compound & symmetry & functional & result \\
\hline
trigonal ordered Mg$_{0.5}$Cd$_{0.5}$S & P3m1 & DFT (r2SCAN) & unit cell dimension a 4.091 Å; cell parameter along the c axis 6.627 Å; calculated density 3.473 g/cc; average nearest-neighbor distance 2.474 Å; shortest center-to-vertex distance in the Mg coordination polyhedron 2.449 Å; maximum distance from Mg to its first-shell neighbors 2.469 Å \\
tetragonal ordered RbNaSe$_{0.5}$Te$_{0.5}$ & P4mm & DFT (r2SCAN) & unit cell dimension a 5.025 Å; cell parameter along the c axis 8.139 Å; calculated density 3.421 g/cc; average nearest-neighbor distance 3.204 Å; average distance from Rb to its 9 nearest neighbors 3.739 Å \\
Hf3S5Se & Cm & r²SCAN+D3(BJ) & unit cell dimension a 13.48 Å; lattice parameter b 3.649 Å; cell parameter along the c axis 8.688 Å; calculated density 6.244 g/cc; average nearest-neighbor distance 2.545 Å; interaxial angle β in the conventional cell 105.4 deg \\
monoclinic ordered Ga$_{0.75}$Al$_{0.25}$As$_{0.25}$Sb$_{0.5}$P$_{0.25}$ & Pm & DFT (r2SCAN) & unit cell dimension a 5.831 Å; lattice parameter b 4.136 Å; cell parameter along the c axis 8.288 Å; calculated density 4.865 g/cc; average nearest-neighbor distance 2.462 Å; interaxial angle β in the conventional cell 90.14 deg \\